DFT results

MACE-MPA-0 (machine-learned potential) gives Ta2VC3 (Immm) (+2.4% biaxial strain in the (001) plane, other dimensions held) an energy relative to the unstrained cell of 27.74 meV/atom and a mean in-plane stress, positive in tension of 16.48 GPa.

CHGNet 0.3.0+D3(BJ) (machine-learned potential) predicts that 4H-GaSe (+2.4% isotropic strain within the (0001) plane) has an energy relative to the unstrained cell of 6.782 meV/atom and a mean in-plane stress, positive in tension of 1.670 GPa.

PET-OMat-S (machine-learned potential) predicts that cadmium mercury beryllium sulfide (CdHgBe2S4) (#156) ([0001] axis strained by +1.5%, remaining dimensions unchanged) has an energy relative to the unstrained cell of 2.139 meV/atom and a uniaxial stress, positive in tension of 2.277 GPa.

PET-OMAD-S (machine-learned potential) predicts that AsNbPTa (#8) (-1.5% strain applied along the [010] axis) has an energy relative to the unstrained cell of 2.164 meV/atom and a uniaxial stress, positive in tension of -2.910 GPa.

MEAM (force field) predicts that MnFe3 intermetallic (#123) (under biaxial strain of +2% in the (110) plane, other dimensions fixed) has an energy relative to the unstrained cell of 10.16 meV/atom and a mean in-plane stress, positive in tension of 6.536 GPa.

PBE predicts that Ge6Si5Sn (#5) (+3% strain applied along the [010] axis) has an energy relative to the unstrained cell of 6.364 meV/atom and a uniaxial stress, positive in tension of 2.968 GPa.

LDA gives hafnium iron selenide (HfFeSe) (#216) ([111] axis strained by +2.4%, remaining dimensions unchanged) (remark: doubtful: it includes the strain energy of another functional's geometry) an energy relative to the unstrained cell of 15.88 meV/atom.

PET-MAD-S 1.6 (machine-learned potential) gives ZrVW intermetallic (#74) (under biaxial strain of -1.5% in the (001) plane, other dimensions fixed) an energy relative to the unstrained cell of 8.217 meV/atom and a mean in-plane stress, positive in tension of -5.134 GPa.

PBE gives magnesium tin nitride (MgSnN2) (#156) (-1.6% isotropic strain within the (11-20) plane) an energy relative to the unstrained cell of 4.991 meV/atom and a mean in-plane stress, positive in tension of -3.356 GPa.

rigid-ion Morse (force field) predicts that SnGeO4 (I41md) (-1.5% biaxial strain in the (001) plane) has an energy relative to the unstrained cell of 6.958 meV/atom and a mean in-plane stress, positive in tension of -7.150 GPa.

Stillinger-Weber (force field) predicts that a sheet of MoSSe (+1.5% biaxial strain in its plane) has an energy relative to the unstrained cell of 5.285 meV/atom and a mean in-plane stress, positive in tension of 1.821 N/m.

PBE gives GeSi6Sn (#38) ([010] axis strained by +1.6%, remaining dimensions unchanged) an energy relative to the unstrained cell of 2.665 meV/atom and a uniaxial stress, positive in tension of 2.335 GPa.

PET-OMAD-S (machine-learned potential) gives Ba3Al2Si2 (Immm) (+3% biaxial strain in the (100) plane) an energy relative to the unstrained cell of 11.79 meV/atom and a mean in-plane stress, positive in tension of 1.919 GPa.

r²SCAN+SOC predicts that HgMg2SeTe2 (#119) (+3.6% isotropic strain within the (001) plane) has an energy relative to the unstrained cell of 9.189 meV/atom and a mean in-plane stress, positive in tension of 1.268 GPa.

MACE-MPA-0+D3(BJ) (machine-learned potential) predicts that GeMg2O6Si (#146) (-3.6% isotropic strain within the (0001) plane) has an energy relative to the unstrained cell of 38.58 meV/atom and a mean in-plane stress, positive in tension of -19.33 GPa.

rVV10 gives Ge2Te5Y2 (#164) (+1.5% isotropic strain within the (0001) plane) an energy relative to the unstrained cell of 3.128 meV/atom and a mean in-plane stress, positive in tension of 1.020 GPa.